Computed values

compound; case; functional; trimethylphosphine ligand spin population (Hirshfeld analysis)
gaseous MoCl4(PMe3)⁻; quartet, anion of: tetrachloro(trimethylphosphine)molybdenum; ωB97X-D3(BJ); 0.12